Calculated properties

MnPRh (P4/nmm)
functional: r2SCAN+rVV10
mass density: 7.55 g cm⁻³
decomposition energy ΔEd (compound minus competing phases): 127 meV atom⁻¹
cohesive energy of the solid: 4.91 eV atom⁻¹
density of states at the Fermi energy: 0.25 per eV per atom

Cs2F6LiLu (P-3m1)
functional: HSE
average volume per atom: 20.0 Å³ per atom

Cl6LuRb3 (R-3c)
functional: GGA-PBE
mass density: 2.95 g cm⁻³
decomposition energy ΔEd (compound minus competing phases): -23 meV atom⁻¹
cohesive energy of the solid: 3.68 eV atom⁻¹

SSc2Sn (R-3m)
functional: GGA-PBE
average volume per atom: 20.9 Å³ per atom

Al(SO4)(OH) (C2/c)
functional: GGA-PBE
magnetic moment per atom: 0.00 μB per atom

InLiPtTi (F-43m)
functional: r²SCAN
mass density: 9.56 g cm⁻³
decomposition energy ΔEd (compound minus competing phases): -63 meV atom⁻¹
cohesive energy of the solid: 4.34 eV atom⁻¹

CuF6K3 (Fm-3m)
functional: r²SCAN
heat of formation: -2.55 eV atom⁻¹

CrO3Ti (R3c)
functional: r2SCAN+rVV10
heat of formation: -2.79 eV atom⁻¹

F4RbRh (I4/mcm)
functional: HSE
calculated bandgap: 2.75 eV

N5Si3Y (P21)
functional: GGA-PBE
average volume per atom: 12.2 Å³ per atom

GeLi2Mg (P63/mmc)
functional: GGA-PBE
magnetic moment per atom: 0.00 μB per atom

BaK4O12U3 (R-3)
functional: r2SCAN+rVV10
calculated direct gap Eg^dir: 2.29 eV

BrIrSe2 (Pca21)
functional: r2SCAN+D4
average volume per atom: 21.9 Å³ per atom

KO8S2V (C2/m)
functional: r2SCAN+U
calculated direct gap Eg^dir: 1.59 eV

CNV2 (R-3m)
functional: r²SCAN
K0: 282 GPa

NaVSiO5 (Cc)
functional: the RPA on the volume (on PBEsol's orbitals)
RPA equilibrium volume: 11.28 Å³ per atom

KNaSi2O5 (P21)
functional: r²SCAN
mass density: 2.50 g cm⁻³
cohesive energy of the solid: 5.54 eV atom⁻¹

Mn5Ge3C (P63/mcm)
functional: r²SCAN
heat of formation: -0.08 eV atom⁻¹

HfIr3Zr5 (Fmmm), compare: mixture
functional: PBE against the same mixture
formation energy from competing phases (GGA-PBE): 23 meV atom⁻¹

Mn2PSiSr (P4/mmm)
functional: GGA-PBE
average volume per atom: 17.4 Å³ per atom

B2CaO6Zr (R-3)
functional: GGA-PBE
calculated direct gap Eg^dir: 4.44 eV

K9Mn2N6 (P-62m)
functional: r²SCAN
mass density: 2.04 g cm⁻³
cohesive energy of the solid: 2.67 eV atom⁻¹

BiCsPt3 (Cmcm)
functional: r²SCAN
heat of formation: -0.18 eV atom⁻¹

SbSe6Y3 (Pm)
functional: HSE
calculated bandgap: 1.61 eV